Calculated properties

Compound & Symmetry & Case & Functional & Remark & Result & measured \\
\hline
O₅Ta₂ & Pmm2 & uniaxial strain ∥ [010]: +1.5% & DFT (PBEsol) & - & hole conductivity effective mass (directional harmonic mean) 1.854 m₀; elastic strain energy 1.819 meV per atom; σ (uniaxial, tension positive) 3.358 GPa & - \\
Ge₂MgO₃ & P4mm & - & rev-vdW-DF2 & - & hole conductivity effective mass (directional harmonic mean) 1.319 m₀ & - \\
LaO₃Y & C2/m & - & mBJ & doubtful & hole conductivity effective mass (directional harmonic mean) 2.381 m₀ & - \\
Ba₃O₉Ti₂Zr & P4/mmm & under biaxial strain of +3% in the (100) plane & DFT-LDA & doubtful & hole conductivity effective mass (directional harmonic mean) 1.234 m₀ & - \\
Mg2TiSnO6 & R3 & - & mBJ & - & hole conductivity effective mass (directional harmonic mean) 2.078 m₀ & - \\
PbCl2 & P42/mnm & - & DFT-LDA & - & hole conductivity effective mass (directional harmonic mean) 1.310 m₀ & - \\
ordered AlP₀.₂₅As₀.₇₅ & Pmm2 & under biaxial strain of +3% in the (001) plane & DFT-LDA & - & hole conductivity effective mass (directional harmonic mean) 0.232 m₀ & - \\
wurtzite SeZn & - & under biaxial strain of +0.75% in the (0001) plane & DFT (PBE) & - & hole conductivity effective mass (directional harmonic mean) 0.246 m₀; elastic strain energy 1.174 meV per atom; average of the two in-plane principal stresses (tension taken as positive) 0.987 GPa & unstrained SeZn (zincblende, F-43m): hole mass = 0.6 m_e \\
CaGa2S4 & Cccm & +1.5% uniaxial strain along [100], other dimensions held & DFT (PBEsol) & doubtful & hole conductivity effective mass (directional harmonic mean) 0.724 m₀ & - \\
Cu₂GaO₄Sc & P312 & - & DFT-LDA & - & hole conductivity effective mass (directional harmonic mean) 2.719 m₀ & - \\
BaO₅Zr₂ & C2/m & - & LDA+U & - & hole conductivity effective mass (directional harmonic mean) 3.518 m₀ & - \\
B₅GaN₄P₂ & Amm2 & - & PBE+D3(BJ) & doubtful & hole conductivity effective mass (directional harmonic mean) 0.490 m₀ & - \\
S₂Ti & Pca2₁ & - & DFT (PBE) & - & hole conductivity effective mass (directional harmonic mean) 0.443 m₀ & - \\
monoclinic O₂Zr & - & uniaxial strain ∥ [001]: +2% & DFT-LDA & doubtful & hole conductivity effective mass (directional harmonic mean) 2.574 m₀ & - \\
ordered Al₀.₅In₀.₅GaO₃ & P3̄m1 & +1.5% (101̄0) biaxial strain, out-of-plane dimension fixed & DFT (PBEsol) & doubtful & hole conductivity effective mass (directional harmonic mean) 1.327 m₀ & - \\
Ba2SrHf3O9 & P-3m1 & - & WC & - & hole conductivity effective mass (directional harmonic mean) 1.206 m₀ & - \\